W3TaS7Se [Pm]; rev-vdW-DF2; density of states within about 0.4 eV of the Fermi energy 0.263 states/eV per atom
Ta4TiC5 [R-3m], V substituting for Ta (site 2 of 2), 1 in 16; DFT (r2SCAN); density of states within about 0.4 eV of the Fermi energy 0.312 states/eV per atom
Nb2C (niobium hemicarbide) [P-3m1], Ge_Nb center, substitution level 1/18; hybrid DFT (HSE06); density of states within about 0.4 eV of the Fermi energy 0.264 states/eV per atom
Au8In [C2/m], neutral C interstitial, 27-atom cell; DFT (r2SCAN); density of states within about 0.4 eV of the Fermi energy 0.280 states/eV per atom
Mo-Fe-Ir compound MoFeIr6 [P4/mmm], W_Mo center, substitution level 1/4; DFT (r2SCAN) (remark: not the ground state); density of states within about 0.4 eV of the Fermi energy 0.673 states/eV per atom; DOS spin polarization near EF 15.22 %; net μ_spin per cell 16.23 Bohr magnetons; maximum local spin moment 3.395 Bohr magnetons
tantalum molybdenum selenide (TaMoSe4) [Pmma], S_Se center (next to 2 Mo and 1 Ta), substitution level 1/16; BEEF-vdW; density of states within about 0.4 eV of the Fermi energy 0.561 states/eV per atom
Zn-Al compound Zn13Al2 [R-3m], neutral V_Zn center (9-fold site), supercell size: 30 atoms; DFT (r2SCAN); density of states within about 0.4 eV of the Fermi energy 0.301 states/eV per atom
palladium selenide (Pd5Se4) [P2_1/c], P_Se center (site 1 of 2), substitution level 1/16; DFT-PBEsol; density of states within about 0.4 eV of the Fermi energy 0.438 states/eV per atom
TaWMo2Se8 [Imm2], Sc substituting for Mo, 1 in 4; rev-vdW-DF2 (remark: doubtful: the cells may differ in a second way, such as a distortion that only some of them made, so their differences needn't come from the stated change); density of states within about 0.4 eV of the Fermi energy 0.528 states/eV per atom
silver copper titanium sulfide (AgCu2TiS4) [I-42m], Cl_S center, substitution level 1/16; DFT (r2SCAN); density of states within about 0.4 eV of the Fermi energy 0.599 states/eV per atom
Y-Ru compound Y8Ru [P-62m], neutral B_i center, supercell size: 27 atoms; vdW-DF-cx; density of states within about 0.4 eV of the Fermi energy 1.244 states/eV per atom
Ba-Cu-Sn compound BaCuSn [P-6m2]; BEEF-vdW; density of states within about 0.4 eV of the Fermi energy 0.713 states/eV per atom
Mg-Pt-Ag compound Mg4Pt2Ag [R-3m], neutral Ag_i center, supercell size: 28 atoms; DFT (r2SCAN); density of states within about 0.4 eV of the Fermi energy 0.322 states/eV per atom
magnesium aluminum oxide (Mg6AlO8) [Fm-3m]; DFT (r2SCAN); density of states within about 0.4 eV of the Fermi energy 0.566 states/eV per atom
nickel silver telluride (Ni2AgTe3) [P-3m1], neutral V_Ag center, supercell size: 36 atoms; DFT-PBEsol; density of states within about 0.4 eV of the Fermi energy 0.428 states/eV per atom
VMo3S6Se2 [Cm], neutral v_S center (site 6 of 6), supercell size: 24 atoms; HSE06+D3(BJ); density of states within about 0.4 eV of the Fermi energy 0.087 states/eV per atom; DOS spin polarization near EF -23.19 %; net μ_spin per cell 1.983 Bohr magnetons; maximum local spin moment 1.135 Bohr magnetons
Y-Pd-Al compound YPdAl5 [P4/mmm], neutral V_Pd center, supercell size: 28 atoms; DFT-PBEsol; density of states within about 0.4 eV of the Fermi energy 0.330 states/eV per atom
scandium selenide (Sc6Se5) [C2/m]; r2SCAN+rVV10; density of states within about 0.4 eV of the Fermi energy 0.613 states/eV per atom
Ti-Cr-Ir compound TiCrIr6 [P4/mmm], neutral V_Ti center, supercell size: 32 atoms; r2SCAN+rVV10; density of states within about 0.4 eV of the Fermi energy 0.832 states/eV per atom; DOS spin polarization near EF 19.68 %; net μ_spin per cell 3.247 Bohr magnetons; maximum local spin moment 2.239 Bohr magnetons
Hf5ZrN6 [Cm]; DFT (r2SCAN); density of states within about 0.4 eV of the Fermi energy 0.232 states/eV per atom
Ti-Ag-Cu-Al compound TiAgCuAl9 [P4mm], Cd_Al center (next to 8 Al, 2 Cu and 2 Ti), substitution level 1/36; TM; density of states within about 0.4 eV of the Fermi energy 0.404 states/eV per atom
tetragonal Cu3AsS4; PBEsol+D3(BJ); density of states within about 0.4 eV of the Fermi energy 0.231 states/eV per atom
Au-Sn-Bi compound Au2SnBi2 [P-1]; DFT (r2SCAN); density of states within about 0.4 eV of the Fermi energy 0.405 states/eV per atom
ordered MoVS1.5Se2.5 [Pm]; r2SCAN+rVV10 (remark: doubtful: a missing or small moment may come from starting with too little spin, or none); density of states within about 0.4 eV of the Fermi energy 0.493 states/eV per atom
W2TaS5Se [Cm], P_S center (site 3 of 3), 20% P doping; rSCAN; density of states within about 0.4 eV of the Fermi energy 0.505 states/eV per atom
CoNi3Ge4 [Pm], neutral Ge vacancy (site 3 of 4), 32-atom cell; DFT (r2SCAN); density of states within about 0.4 eV of the Fermi energy 0.412 states/eV per atom
Y-124 (Y124); DFT (r2SCAN); density of states within about 0.4 eV of the Fermi energy 0.214 states/eV per atom
ordered Sn1.5Si5.5C [P3m1]; r2SCAN+SOC; density of states within about 0.4 eV of the Fermi energy 0.114 states/eV per atom
Mg3ZrPt2 [Pmc21]; DFT-PBEsol; density of states within about 0.4 eV of the Fermi energy 0.508 states/eV per atom; modulus of rigidity (Hill average) 27.23 GPa; Hill Young's modulus EH 74.81 GPa; isotropic Poisson ratio (VRH) 0.374; polycrystalline P-wave velocity 4.021 km s⁻¹; polycrystalline transverse sound velocity 1.806 km s⁻¹
Sc-Hf-Mn compound ScHf2Mn9 [C2/m], neutral O_i center, supercell size: 36 atoms; DFT (r2SCAN) (remark: doubtful); density of states within about 0.4 eV of the Fermi energy 0.835 states/eV per atom; DOS spin polarization near EF -36.10 %; net μ_spin per cell 71.9 Bohr magnetons; maximum local spin moment 3.575 Bohr magnetons
CePtBi [F-43m], Co substituting for Pt, 1 in 8; rVV10; density of states within about 0.4 eV of the Fermi energy 1.768 states/eV per atom; DOS spin polarization near EF 72.94 %; net μ_spin per cell 6.898 Bohr magnetons; maximum local spin moment 0.808 Bohr magnetons
strontium magnesium nitride (Sr6Mg2N) [Fm-3m], neutral Sr_Mg center, supercell size: 36 atoms; hybrid DFT (HSE06); density of states within about 0.4 eV of the Fermi energy 0.772 states/eV per atom